DFT results

According to r2SCAN+rVV10, Li2TiGeO5 (P4/nmm) has a shear modulus of 58 GPa and an elastic modulus of 147 GPa.